DFT results

Formula	Space group	Case	Theory	Remark	Result
CoSi2	Fm-3m	randomly placed interstitial C atoms, 12.1 per 100 lattice sites, begun on the site that a DFT search chose	PBEsol	the interstitials may not be on their most stable site; the lattice partly rebuilt itself on relaxing; some light atoms bonded to each other; not fully relaxed	d_min(C–C) 1.45 Å; smallest separation between any carbon atom and its nearest cobalt neighbour 1.73 Å; smallest separation between any carbon atom and its nearest silicon neighbour 1.75 Å; d_min(Co–Co) 2.71 Å; smallest separation between any cobalt atom and its nearest silicon neighbour 2.12 Å; d_min(Si–Si) 2.34 Å
nickel monosilicide	Pnma	randomly distributed C interstitials, 12.0 per 100 host sites, initial site from a DFT search	PBEsol	the interstitials may not be on their most stable site; a cell changed shape, which a film might not allow; not fully relaxed	d_min(C–C) 3.00 Å; smallest separation between any carbon atom and its nearest nickel neighbour 1.88 Å; smallest separation between any carbon atom and its nearest silicon neighbour 1.81 Å; d_min(Ni–Ni) 2.45 Å; smallest separation between any nickel atom and its nearest silicon neighbour 2.18 Å; d_min(Si–Si) 2.46 Å
nickel disilicide	Fm-3m	randomly distributed C_Si substitutional defects, 4% of Si sites, equivalent to 2.9 per 100 total lattice sites	PBEsol	-	d_min(C–C) 2.82 Å; smallest separation between any carbon atom and its nearest nickel neighbour 2.16 Å; smallest separation between any carbon atom and its nearest silicon neighbour 2.48 Å; d_min(Ni–Ni) 3.29 Å; smallest separation between any nickel atom and its nearest silicon neighbour 2.24 Å; d_min(Si–Si) 2.59 Å